According to rev-vdW-DF2, the band of the bend of OH bonded to Hf (mixed with the torsion of OH bonded to Hf; the higher in wavenumber of 2 such; one mode per cell) at the reacting site after the step Mo(CO)6 → Mo(CO)5* + CO on hydroxylated m-HfO₂(1̄11) (2.3 terminal OH and 2.3 μ-OH per nm²) (computational cell 1.3 nm² in area) (remark: not checked against measurements; the product may have lower forms) has a per-cell infrared absorption intensity for light polarized normal to the surface of 12 km/mol.

According to HSE06 on r2SCAN geometries, a Ga atom (bonded to 4 O; 2.71 Å from the defect) at interstitial H (charge +1; as a hydroxyl; nearest metals Ga at 2.4 Å, Ga at 2.4 Å, Ga at 2.7 Å, Ga at 2.8 Å and Ga at 3.0 Å) in amorphous In-Ga oxide (In:Ga = 1:2) (remark: such values missed their lab check; a learned potential made the glass; includes a lasting rearrangement of the glass) has a ⁷¹Ga quadrupolar coupling constant C_Q of -12.7 MHz.